DFT results

With r²SCAN+rVV10, we obtain for As substituting for S in Rb3TaS2Se2 in Fmm2 (25% As) a net spin moment of the cell of 1 μB and a largest spin moment on one atom of 0.375 μB.
With mBJ, we obtain for Pd substituting for Mg in MgCN2 in R-3m (1 in 16) a net spin moment of the cell of 2 μB and a largest spin moment on one atom of 1.312 μB.
Calculations on the V_Mn^{0} defect in manganese(IV) chloride (MnCl4) in C2/c (30 atoms per supercell) with r²SCAN+rVV10 yield a net spin moment of the cell of 15 μB and a largest spin moment on one atom of 2.865 μB.
Calculations on the V_Pb^{0} defect in BaPbCl4 in P4/mmm (24 atoms per supercell) with r²SCAN yield a net spin moment of the cell of 1.937 μB and a largest spin moment on one atom of 0.109 μB.
Calculations on Ir substituting for Cu in stannite Cu2CdSnSe4 in I-42m (1 in 8) with AM05 (remark: doubtful: the moment doesn't fit the electron count, so bands are partly filled on this k-mesh) yield a net spin moment of the cell of 0.782 μB and a largest spin moment on one atom of 0.316 μB.
Calculations on the Sn_Bi defect in AgBiF4 in I4_1md (1 out of 4) with GGA-PBEsol (remark: doubtful) yield a net spin moment of the cell of 0.333 μB and a largest spin moment on one atom of 0.064 μB.
Calculations on the Ag_Co defect in Ba2UCoO6 in Fm-3m (1 out of 4) with optB86b-vdW+U+SOC yield a net spin moment of the cell of 5.514 μB, a largest spin moment on one atom of 1.605 μB and a largest orbital moment on one atom, in size of 0.283 μB.
With HSE, we obtain for the Fe_Co defect in CoHfF6 in Fm-3m (1 out of 4) a net spin moment of the cell of 9 μB and a largest spin moment on one atom of 2.802 μB.
Calculations on the V_O^{0} defect (site 4 of 4) in Dion–Jacobson CsBa2Nb3O10 (32 atoms per supercell) with GGA-PBEsol (remark: doubtful: the moment doesn't fit the electron count, so bands are partly filled on this k-mesh) yield a net spin moment of the cell of 1.125 μB and a largest spin moment on one atom of 0.125 μB.
Calculations on the V_Lu^{0} defect in α-KLuW (48 atoms per supercell) with GGA-PBEsol yield a net spin moment of the cell of 3 μB and a largest spin moment on one atom of 0.531 μB.
Calculations on the Zn_Ni defect (site 2 of 2) in ScSbNi2O6 in R3 (1 out of 8) with OFR2 yield a net spin moment of the cell of 2 μB and a largest spin moment on one atom of 1.533 μB.
With GGA-PBEsol, we obtain for the Hg_B defect (site 1 of 2) in cadmium pyroborate (Cd2B2O5) in P-1 (1 out of 8) a net spin moment of the cell of 1 μB and a largest spin moment on one atom of 0.255 μB.
With mTASK, we obtain for the Bi_S defect (site 4 of 4) in wurtzite-kesterite Ag2ZnSiS4 (1 out of 16) a net spin moment of the cell of 0.993 μB and a largest spin moment on one atom of 0.351 μB.
Calculations on the C_Ga defect in chalcopyrite copper gallium disulfide in I-42d (25% C substitution) with r²SCAN yield a net spin moment of the cell of 1 μB and a largest spin moment on one atom of 0.398 μB.
Calculations on P substituting for C (next to 1 H) in ZnC4H2O4 in C2/c (6.25% P) with LDA yield a net spin moment of the cell of 1 μB and a largest spin moment on one atom of 0.438 μB.
With r²SCAN, we obtain for the Co_Cu defect in Sr2Cu2HfSe5 in C2/m (16.7% Co substitution) a net spin moment of the cell of 2 μB and a largest spin moment on one atom of 1.919 μB.
Calculations on Ba substituting for K (7-fold site) in K2HSBr in P21/m (1 in 12) with HSE (remark: doubtful) yield a net spin moment of the cell of 0.500 μB and a largest spin moment on one atom of 0.028 μB.
Calculations on the V_Zn^{0} defect in ZnN6 in P1 (28 atoms per supercell) with r²SCAN+D3(BJ)-ATM yield a net spin moment of the cell of 2 μB and a largest spin moment on one atom of 0.160 μB.
With r²SCAN+rVV10, we obtain for the Sb_Se defect (next to 1 Li and 3 Zn) in LiTlZnSe2 in P3m1 (1 out of 12) (remark: doubtful: the moment doesn't fit the electron count, so bands are partly filled on this k-mesh) a net spin moment of the cell of 0.562 μB and a largest spin moment on one atom of 0.118 μB.
With BLYP, we obtain for the Fe_Cu defect (site 2 of 2) in pseudolyonsite (copper(II) orthovanadate) (1 out of 6) (remark: not the ground state; doubtful: the moment doesn't fit the electron count, so bands are partly filled on this k-mesh) a net spin moment of the cell of 5.111 μB and a largest spin moment on one atom of 3.821 μB.
Calculations on Rh substituting for Si in chalcopyrite ZnSiP2 in I-42d (12.5% Rh) with optB88-vdW (remark: doubtful: the moment doesn't fit the electron count, so bands are partly filled on this k-mesh) yield a net spin moment of the cell of 0.828 μB and a largest spin moment on one atom of 0.311 μB.
Calculations on the Ti_Cu defect in wurtzstannite CZGS (1 out of 8) with TM (remark: doubtful: the cells may differ in a second way, such as a distortion that only some of them made, so their differences needn't come from the stated change) yield a net spin moment of the cell of 1.001 μB and a largest spin moment on one atom of 0.701 μB.
With GGA-PBEsol, we obtain for the Lu_Ta defect in β-TaNO (6.25% Lu substitution) (remark: doubtful: the moment doesn't fit the electron count, so bands are partly filled on this k-mesh) a net spin moment of the cell of 0.983 μB and a largest spin moment on one atom of 0.182 μB.
Calculations on the Te_I defect (site 2 of 3) in germanium(II) iodide (GeI2) in R-3m (16.7% Te substitution) with LDA (remark: doubtful) yield a net spin moment of the cell of 0.249 μB and a largest spin moment on one atom of 0.045 μB.
With r²SCAN+rVV10, we obtain for a neutral B vacancy in Na2B2Se7 in P-1 (44-atom cell) a net spin moment of the cell of 1 μB and a largest spin moment on one atom of 0.319 μB.
With r²SCAN+D4, we obtain for the S_Cl defect in ZnN4H8Cl2 in C2/m (1 out of 6) a net spin moment of the cell of 1 μB and a largest spin moment on one atom of 0.649 μB.
Calculations on the Co_Zr defect in scheelite zirconium orthogermanate (25% Co substitution) with AM05 yield a net spin moment of the cell of 5 μB and a largest spin moment on one atom of 3.033 μB.
With MS-B86bl, we obtain for the S_Br^{0} defect in NaSO2Br in P2_1/m (30 atoms per supercell) a net spin moment of the cell of 0.999 μB and a largest spin moment on one atom of 0.176 μB.
With HSE, we obtain for the V_Sb^{0} defect (site 1 of 3) in In2Al2PSb3 in Pm (32 atoms per supercell) (remark: doubtful) a net spin moment of the cell of 0.000 μB and a largest spin moment on one atom of 0.000 μB.
Calculations on the Cr_Fe defect in MnFe3 in P6_3/mmc (1 out of 18) with r²SCAN (remark: doubtful) yield a net spin moment of the cell of 66.86 μB and a largest spin moment on one atom of 3.756 μB.
Calculations on the V_N^{0} defect in SnGe2N4 in I-42d (28 atoms per supercell) with GGA-PBEsol (remark: doubtful: the moment doesn't fit the electron count, so bands are partly filled on this k-mesh) yield a net spin moment of the cell of 0.731 μB and a largest spin moment on one atom of 0.057 μB.
Calculations on the Zn_Li defect in K2LiSb in Cmcm (1 out of 8) with HISS (remark: doubtful) yield a net spin moment of the cell of 0.500 μB and a largest spin moment on one atom of 0.042 μB.